Computed values

Crystal  Case  Functional  Remark  a_iso(⁹¹Zr) [MHz]
m-zirconia  nitrogen–hydrogen complex (N(O)–H(i)), charge -1, spin 1/2, on the O site with 3 Zr at a mean 2.09 Å, about C1 symmetry, nucleus: Zr with 7 O at 2.03 to 2.30 Å, 3.97 Å from the atom with the most spin  PBEsol on HSE06 geometries  hardly checked against measurements for such a metal; this charge is never the stable one; much of the isotropic part may be the PAW potential's error; the isotropic part is numerically unsure by about 3 MHz; the orbital term is left out, and may be large; the isotropic part lacks core polarization  5.35